Calculated properties

HSEsol gives vacancy-ordered double perovskite Cs2HfBr6 (space group Fm-3m) a net spin moment of 0.00 μB/atom.
r²SCAN predicts that Ti<sub>2</sub>CoB<sub>2</sub> (space group Cmmm) has a net spin moment of 0.22 μB/atom.
HSE predicts that Bi2PdO2S2 (space group Immm) has a net spin moment of 0.00 μB/atom.
r²SCAN predicts that MnPt<sub>3</sub> (space group P6<sub>3</sub>/mmc) has a net spin moment of 1.21 μB/atom. Experimentally, MnPt3 (Cu3Au type, Pm-3m) has a saturation moment per atom of 1.01 μB (0 K, ordered state).